Calculated properties

* the gas-phase reaction Ir(dmp)3 → Ir(dmp)2 + dmp, dmp: 3-dimethylaminopropyl: ωB97M(2)//PBE0-D3(BJ) (remark: not checked against measurements) enthalpy of bond dissociation at 298 K 307.6 kJ/mol
* the gas-phase reaction Nb(NtBu)(NEt2)3 → Nb(NtBu)(NEt2)2 + NEt2: ωB97M(2)//PBE0-D3(BJ) (remark: not checked against measurements) enthalpy of bond dissociation at 298 K 353.9 kJ/mol
* gas-phase reaction Al(allyl)3 → Al(allyl)2 + allyl: ωB97M-V//PBE0-D3(BJ) (remark: not checked against measurements) enthalpy of bond dissociation at 298 K 276.1 kJ/mol, reaction free energy at 298 K and 1 bar 223 kJ/mol, reaction free energy at 500 K and 1 bar 185 kJ/mol, reaction free energy at 700 K and 1 bar 147 kJ/mol
* gas-phase reaction AsH2(iPr) → AsH2 + iPr: PBE0-D3(BJ) enthalpy of bond dissociation at 298 K 235.0 kJ/mol, reaction entropy at 298 K and 1 bar 175 J/(mol K)
* the gas-phase reaction AlMeCl2(thf) → AlMeCl2 + THF, thf: tetrahydrofuran: ωB97M(2)//PBE0-D3(BJ) (remark: this method missed its lab check) enthalpy of bond dissociation at 298 K 132.7 kJ/mol
* the gas-phase reaction Ge(NEtMe)2 → Ge(NEtMe) + NEtMe: ωB97M-V//PBE0-D3(BJ) (remark: not checked against measurements) enthalpy of bond dissociation at 298 K 283.5 kJ/mol, reaction free energy at 298 K and 1 bar 221 kJ/mol, reaction free energy at 500 K and 1 bar 177 kJ/mol, reaction free energy at 700 K and 1 bar 134 kJ/mol
* gas-phase reaction Co(mmp)2 → Co(mmp) + mmp, mmp: 1-methoxy-2-methyl-2-propoxo: r²SCAN-D4//PBE0-D3(BJ) (remark: not checked against measurements; a ground state's spin is unsure) enthalpy of bond dissociation at 298 K 427.4 kJ/mol
* gas-phase reaction Sn(tBu)(NMe2)3 → Sn(tBu)(NMe2)2 + NMe2: r²SCAN-D4//PBE0-D3(BJ) (remark: not checked against measurements) enthalpy of bond dissociation at 298 K 195.6 kJ/mol